{"formula": "slab of Si(110) whose top-layer atoms are each capped with one H", "case": "etch step (*Si)(*SiH)2SiH + HF(g) → (*SiH)2SiHF + *SiH (HF breaking the Si-Si back bond), 1.25 nm² supercell", "xc": "r2SCAN+rVV10", "dipole change Δμ per cell along the outward surface normal (TS minus starting surface) [e Å]": -0.05, "partial atomic charge (Hirshfeld) of the reacting F in the transition structure [e]": -0.07, "partial atomic charge (Hirshfeld) of the reacting H in the transition structure [e]": 0.09, "change Δp in the outward component of the cell's electric dipole moment from the starting surface to the final state with products adsorbed [e Å]": -0.09}
{"formula": "monolayer h-BN", "case": "etch step ClF3(g) → ClF2 (near the surface, with no covalent bond to it) + F (on 1 B), where the ClF2 is held as an anion (ClF3 breaking its Cl-F bond), 1.35 nm² supercell", "xc": "r2SCAN+rVV10", "change Δp in the outward component of the cell's electric dipole moment from the starting surface to the final state with products adsorbed [e Å]": -0.90}
{"formula": "slab of Ge(110) whose top-layer atoms are each capped with one H", "case": "etch step (*Ge)(*GeH)2GeH + H2O(g) → (*Ge)(*GeH)2Ge(OH) + H2(g) (H2O replacing H), 1.36 nm² supercell", "xc": "r2SCAN+rVV10", "dipole change Δμ per cell along the outward surface normal (TS minus starting surface) [e Å]": -0.06, "partial atomic charge (Hirshfeld) of the reacting Ge in the transition structure [e]": 0.16, "partial atomic charge (Hirshfeld) of the reacting O in the transition structure [e]": -0.22, "outward dipole difference per cell, μ_final − μ_initial, between the surfaces after and before the step, with any gaseous product desorbed [e Å]": -0.13}
{"formula": "monolayer WS2", "case": "etch step ClF3(g) → ClF2 (near the surface, with no covalent bond to it) + F (on 1 S), where the ClF2 is held as an anion (ClF3 breaking its Cl-F bond), 1.39 nm² supercell", "xc": "r2SCAN+rVV10", "dipole change Δμ per cell along the outward surface normal (TS minus starting surface) [e Å]": -0.77, "change Δp in the outward component of the cell's electric dipole moment from the starting surface to the final state with products adsorbed [e Å]": -1.29}
{"formula": "(0001) face of beta-Si3N4 carrying 6.0 OH and 6.0 NH groups per square nanometer", "case": "etch step (*N)2(*NH)SiF + HF(g) + HF(g) → (*N)(*NH)SiF2 + *NH + HF(g) (HF breaking the Si-N back bond (to *N), with a second HF as the proton's relay), 1.50 nm² supercell", "xc": "r2SCAN+rVV10", "remark": "the surface is metastable, as it has a lower form", "outward dipole difference per cell, μ_final − μ_initial, between the surfaces after and before the step, with any gaseous product desorbed [e Å]": 0.00}
{"formula": "otherwise H-covered AlN(0001)-2×2 with N adatoms", "case": "reaction NH2* + H* → NH3(g) (recombinative desorption) at an adatom and the nearest rest atom (N-H and Al-NH2), 1.00 nm² surface cell", "xc": "r2SCAN+rVV10", "outward dipole change Δμ per cell (TS − initial surface) [e Å]": -0.08, "shift in the cell's dipole toward the vacuum after the step and purge of any gaseous product, referenced to the pre-step surface [e Å]": -0.48}
{"formula": "otherwise H-covered Si(001)-2×1", "case": "reaction F* + H* → HF(g) (recombinative desorption) at the two atoms of one dimer (Si-F and Ge-H), 2.36 nm² cell", "xc": "r2SCAN+rVV10", "outward dipole change Δμ per cell (TS − initial surface) [e Å]": 0.12, "Hirshfeld (stockholder) charge of the reacting Si atom in the transition structure [e]": 0.13, "Hirshfeld (stockholder) charge of the reacting Ge atom in the transition structure [e]": -0.10, "Hirshfeld (stockholder) charge of the reacting F atom in the transition structure [e]": -0.09, "Hirshfeld (stockholder) charge of the reacting H atom in the transition structure [e]": 0.11, "shift in the cell's dipole toward the vacuum after the step and purge of any gaseous product, referenced to the pre-step surface [e Å]": 0.06}
{"formula": "amorphous SiO2 with a surface OH density of 4.1 nm⁻²", "case": "etch step (*O)Si(OH)3 + HF(g) → *OH + SiF(OH)3(g) (HF breaking the last Si-O back bond; once the site has reacted with 2 H2O), initial d(Si-O) = 1.61, 1.61, 1.63, 1.65 Å at the reacting Si, 1.63 Å bond broken, cell area 1.45 nm²", "xc": "r2SCAN+rVV10", "remark": "one patch of a glass that a learned potential made; one site of one small amorphous model; the surface is metastable, as it has a lower form", "outward dipole difference per cell, μ_final − μ_initial, between the surfaces after and before the step, with any gaseous product desorbed [e Å]": 0.17}